Simulation summary

When Sc3Pt2AuSiSb2 (Imm2) is calculated with r2SCAN, the formation energy from the elements is -1.12 eV/atom.

We ran r2SCAN, for the best-conducting or the mean polarisation on Bi$_{3}$CaO$_{6}$ (#148) and found that its lowest plasmon energy (best-conducting or mean polarization) is 1.72 eV.

We ran HSE06 on Al5Sb3Te3 (Pmm2) and found that its theoretical lowest direct bandgap is 1.57 eV.

When Cu$_{3}$Si (#59) is calculated with r2SCAN, the atomic volume is 11.6 A^3/atom.

In the lab, CuAlSe2 (chalcopyrite, I-42d) shows a bulk modulus of 84 GPa. We ran r2SCAN+rVV10 on CuAu-ordered CuAlSe2 (P-4m2) and found that its incompressibility is 76 GPa.

When Ag2HgGeTeSe3 (Cm) is calculated with r2SCAN+rVV10, the width of the photon-energy range with indefinite permittivity is 0.00 eV, the metric chroma (C*) is 3, the color coordinate L* is 63, the a* (redness/greenness) is 1, the b* value is 3 and the fraction of incident solar radiation absorbed by a flat surface is 69 %.

When Ge2SbAs3 (Pbam) is calculated with r2SCAN+rVV10, the incompressibility is 28 GPa.

When LiPZn (#216) (temperature: 300) is calculated with Boltzmann equation in PET-MAD, on a structure that the potential relaxed and DFT didn't, the coherence (tunnelling) conductivity normalised to total κ$_{L}$ at 300 K (BTE, MLIP force constants) is 1.30 %, the four-phonon scattering rate normalized to the total rate for heat-carrying phonons at 300 K (BTE with MLP force constants) is 7.1 %, the phonon MFP at 50% of cumulative κ$_{L}$ at 300 K from the Boltzmann transport equation with an MLIP is 122.7 nm, the aa component of the lattice thermal conductivity tensor at 300 K (phonon Boltzmann equation, ML interatomic potential) is 9.67 W/mK, the lattice contribution to the thermal conductivity along b at 300 K (Boltzmann transport, ML interatomic potential) is 9.67 W/mK and the c-axis lattice thermal conductivity at 300 K from the Boltzmann transport equation with a machine-learned potential is 9.67 W/mK.